Simulation summary

1. Cd2Zn2S3Se in Pm, neutral Se interstitial, 32-atom cell, from the pure elements: LDA (remark: doubtful: it includes the strain energy of another functional's geometry) formation energy 1.43 eV
2. (0001) 4H hexagonal elemental silver surface, film 7.0 angstroms in thickness: EAM (force field) surface energy γ 0.85 J m⁻² [expt.: Ag (Fm-3m): mean surface energy 1.12 J/m² (polycrystal)]
3. (001) Ni2CoSi6 surface in Immm, orthorhombic, film 17.0 angstroms in thickness: PBEsol surface energy γ 1.57 J m⁻²
4. AlGa4Sb5 in Imm2, orthorhombic: r2SCAN lattice constant a 4.350 Å, lattice parameter b 21.73 Å, unit-cell parameter c 6.136 Å, mass per unit volume 5.237 g/cm³, average distance from each atom to its closest neighbor 2.658 Å, mean nearest-neighbour (NN) distance of antimony for a coordination number of 4 2.661 Å